First-principles data

When CaSnO3 (R-3c, No. 167) is calculated with r2SCAN shifted to the HSE06 gap, the refractive index at 589 nm (across c) is 1.96 and the refractive index at 589 nm (along c) is 1.92.
We ran r2SCAN+rVV10 shifted to the HSE06 gap on C15H15Cl2N3O4 (P-1, No. 2) and found that its refractive index at 589 nm (at 37° from a) is 1.51, its refractive index at 589 nm (at 28° from b) is 1.87 and its refractive index at 589 nm (at 21° from c) is 1.88.
We ran r2SCAN+rVV10 shifted to the HSE06 gap on C20H15ClN2O (P-1) and found that its refractive index at 589 nm (at 44° from c) is 1.68, its refractive index at 589 nm (at 17° from a) is 2.28 and its refractive index at 589 nm (at 34° from b) is 2.30.
We ran r2SCAN shifted to the HSE06 gap on Bi3CuO6 (P2/m, No. 10) and found that its refractive index at 589 nm (at 4° from a) is 1.97, its refractive index at 589 nm (nearly perpendicular to the ab plane) is 2.60 and its refractive index at 589 nm (along b) is 2.85.
We ran r2SCAN+U shifted to the HSE06 gap on SrUO3 (Pnma, No. 62) and found that its refractive index at 589 nm (along a) is 2.07, its refractive index at 589 nm (along b) is 2.05 and its refractive index at 589 nm (along c) is 2.08.
We ran r2SCAN+rVV10 shifted to the HSE06 gap on Na4MgSi2Te6 (C2, No. 5) and found that its refractive index at 589 nm (nearly perpendicular to the bc plane) is 2.60, its refractive index at 589 nm (at 9° from c) is 2.77 and its refractive index at 589 nm (along b) is 2.86.
When PbB12H12 (P31c) is calculated with r2SCAN shifted to the HSE06 gap, the refractive index at 589 nm (across c) is 1.98 and the refractive index at 589 nm (along c) is 2.00.
We ran r2SCAN+rVV10 shifted to the HSE06 gap on In2Se3 (C2/m, No. 12) and found that its refractive index at 589 nm (at 11° from a) is 2.91, its refractive index at 589 nm (along b) is 3.34 and its refractive index at 589 nm (at 15° from c) is 3.60.
We ran r2SCAN+rVV10 shifted to the HSE06 gap on C7H9CuIN (C2/c, No. 15) and found that its refractive index at 589 nm (nearly perpendicular to the bc plane) is 1.77, its refractive index at 589 nm (along b) is 1.97 and its refractive index at 589 nm (at 5° from c) is 2.01.
When BaCa2OsO6(O2) (P-1) is calculated with r2SCAN shifted to the HSE06 gap, the refractive index at 589 nm (nearly perpendicular to the ab plane) is 2.90, the refractive index at 589 nm (at 11° from b) is 3.04 and the refractive index at 589 nm (at 12° from a) is 3.50.
We ran r2SCAN+rVV10 shifted to the HSE06 gap on In2Te3 (Imm2, No. 44) and found that its refractive index at 589 nm (along a) is 3.39, its refractive index at 589 nm (along b) is 3.61 and its refractive index at 589 nm (along c) is 3.97.
We ran r2SCAN shifted to the HSE06 gap on KBO2 (R-3c, No. 167) and found that its refractive index at 589 nm (across c) is 1.57 and its refractive index at 589 nm (along c) is 1.49. Experimentally, it has a refractive index of 1.526 (hexagonal, at 589 nm, in the basal plane) and a refractive index of 1.45 (hexagonal, at 589 nm, along c).
We ran r2SCAN+U shifted to the HSE06 gap on Cs2RbMnO4 (Imm2) and found that its refractive index at 589 nm (along a) is 1.79, its refractive index at 589 nm (along b) is 1.80 and its refractive index at 589 nm (along c) is 1.80.
We ran r2SCAN+rVV10 shifted to the HSE06 gap on KNa2AlP2 (Ibam, No. 72) and found that its refractive index at 589 nm (along a) is 2.64, its refractive index at 589 nm (along b) is 2.89 and its refractive index at 589 nm (along c) is 2.90.
We ran r2SCAN shifted to the HSE06 gap on Sr2P2O7 (C2/m, No. 12) and found that its refractive index at 589 nm (at 14° from c) is 1.59, its refractive index at 589 nm (at 24° from a) is 1.61 and its refractive index at 589 nm (along b) is 1.61.
We ran r2SCAN+rVV10 shifted to the HSE06 gap on C14H12O8Zn2 (I41/a) and found that its refractive index at 589 nm (across c) is 1.66 and its refractive index at 589 nm (along c) is 1.70.
When Rb3ScV2O8 (P-3m1, No. 164) is calculated with r2SCAN shifted to the HSE06 gap, the refractive index at 589 nm (across c) is 1.90 and the refractive index at 589 nm (along c) is 1.94.
When Cu3Cr(PO4)4 (Pm) is calculated with r2SCAN shifted to the HSE06 gap, the refractive index at 589 nm (at 7° from a) is 2.00, the refractive index at 589 nm (along b) is 2.83 and the refractive index at 589 nm (nearly perpendicular to the ab plane) is 3.13.
When Mn3Fe3(PO4)4 (P21, No. 4) is calculated with r2SCAN+U shifted to the HSE06 gap, the refractive index at 589 nm (along b) is 1.75, the refractive index at 589 nm (at 35° from a) is 1.75 and the refractive index at 589 nm (at 25° from c) is 1.76.
We ran r2SCAN+rVV10 shifted to the HSE06 gap on Ba(SCN)Cl·H2O (Pnma, No. 62) and found that its refractive index at 589 nm (along a) is 2.02, its refractive index at 589 nm (along b) is 1.71 and its refractive index at 589 nm (along c) is 1.73.
When C13H9BF2N2O (Cc, No. 9) is calculated with r2SCAN+rVV10 shifted to the HSE06 gap, the refractive index at 589 nm (at 28° from c) is 1.63, the refractive index at 589 nm (at 49° from a) is 2.75 and the refractive index at 589 nm (along b) is 2.83.
When BaZnB2O5 (C2, No. 5) is calculated with r2SCAN shifted to the HSE06 gap, the refractive index at 589 nm (at 29° from c) is 1.64, the refractive index at 589 nm (at 20° from a) is 1.70 and the refractive index at 589 nm (along b) is 1.71.
We ran r2SCAN+rVV10 shifted to the HSE06 gap on La5AgSe8 (I-4, No. 82) and found that its refractive index at 589 nm (across c) is 3.23 and its refractive index at 589 nm (along c) is 3.17.
We ran r2SCAN+rVV10 shifted to the HSE06 gap on CH8AsN3O4 (P21/c, No. 14) and found that its refractive index at 589 nm (along b) is 1.57, its refractive index at 589 nm (at 9° from a) is 1.64 and its refractive index at 589 nm (nearly perpendicular to the ab plane) is 1.66.
When TlIn(CO3)2 (C2/c, No. 15) is calculated with r2SCAN shifted to the HSE06 gap, the refractive index at 589 nm (at 22° from c) is 1.74, the refractive index at 589 nm (along b) is 1.87 and the refractive index at 589 nm (at 41° from a) is 1.91.
We ran r2SCAN+rVV10 shifted to the HSE06 gap on Tl3Bi2TiTe6 (C2/m, No. 12) and found that its refractive index at 589 nm (at 27° from c) is 4.49, its refractive index at 589 nm (at 45° from a) is 4.86 and its refractive index at 589 nm (along b) is 5.00.
We ran r2SCAN+U+rVV10 shifted to the HSE06 gap on Rb3HgMn2Cl9 (P-3m1) and found that its refractive index at 589 nm (across c) is 1.89 and its refractive index at 589 nm (along c) is 1.87.
We ran r2SCAN+rVV10 shifted to the HSE06 gap on Tb(OH)2Br (P21/m, No. 11) and found that its refractive index at 589 nm (perpendicular to the bc plane) is 1.89, its refractive index at 589 nm (along b) is 1.94 and its refractive index at 589 nm (along c) is 1.96.
When PmSmHo2N4 (P2/m, No. 10) is calculated with r2SCAN shifted to the HSE06 gap, the refractive index at 589 nm (perpendicular to the ab plane) is 2.80, the refractive index at 589 nm (along a) is 2.82 and the refractive index at 589 nm (along b) is 2.82.
When Mn2Fe(CN)6 (P-31m) is calculated with r2SCAN shifted to the HSE06 gap, the refractive index at 589 nm (across c) is 1.92 and the refractive index at 589 nm (along c) is 2.10.
We ran r2SCAN+U shifted to the HSE06 gap on MnInTaO6 (P42nm) and found that its refractive index at 589 nm (across c) is 2.40 and its refractive index at 589 nm (along c) is 2.48.
We ran r2SCAN+rVV10 shifted to the HSE06 gap on Li4Sc3NpTe8 (R-3m, No. 166) and found that its refractive index at 589 nm (across c) is 2.67 and its refractive index at 589 nm (along c) is 3.09.